trigonal La4O4SeS [#164] by DFT-r2SCAN -> calculated band-gap energy 2.8 eV
orthorhombic CsPbSb [#36], temperature: 600, doping: 20 by scattering in proportion to the density of states in r2SCAN with spin-orbit coupling -> Seebeck coefficient α with DOS-proportional scattering at an n-type carrier density of 10²⁰ cm⁻³ and 600 K -175 μV K⁻¹, thermoelectric power for 10²⁰ holes/cm³ at 600 K in the DOS scattering model 117 μV K⁻¹
rhombohedral In2Mo6Se7 [#146] by DFT-r2SCAN -> mass per unit volume 7.06 g/cc, cohesive energy Ec 4.26 eV/atom
orthorhombic Hf3ReRu2Si3 [#38] by r2SCAN+rVV10 -> magnetization M 0.0 μ_B/atom
Th2O2SeS [P4mm] by DFT-r2SCAN -> V/N 19 Å3/atom
hexagonal Li2MgB2 [#187] by r2SCAN with the coupling to phonons -> electronic heat capacity coefficient γel (r2SCAN functional) 3.44 mJ/(mol K²)
tetragonal ZrCd2Pb [#123] by isotropic Eliashberg theory in PBEsol -> Tc (isotropic Migdal–Eliashberg) 0.2 K
tetragonal Zn2PI [#122] by DFT-r2SCAN -> V/N 26 Å3/atom
orthorhombic NaCaVO4 [#63] by DFT-HSE06 -> calculated Eg^dir 5.34 eV
hexagonal Rb2Zn2AsP [#187] by DFT-r2SCAN -> calculated Eg^dir 0.79 eV
monoclinic Rb7Ag3W2O8 [#8] by DFT-HSE06 -> calculated band-gap energy 1.1 eV
hexagonal NaHg3 [#194], wavelength: 800, thickness: 10 by PBEsol, for the best-conducting or the mean polarisation -> energy of the first plasmon for the polarisation of highest conductivity or averaged over polarisations 8.29 eV